Calculated properties

Formula; Space group; System; Method; Valence band maximum below the vacuum level [eV]
Cs₂TlFeF₆ (cesium thallium iron fluoride); Fm3̄m, No. 225; (110)-oriented surface, 13.3 Å film; PBE; 5.39
Ga₂AsP; Cm, No. 8; (010)-oriented surface, 5.9 Å film; PBE; 5.46
Na₂CoGaO₄ (sodium cobalt gallium oxide); C2/m, No. 12; (010)-oriented surface, 5.9 Å film; r2SCAN+rVV10; 4.09
GeBi₂Te₄; R3̄m, No. 166; free-standing 2D crystal, 2 layers; rev-vdW-DF2; 5.04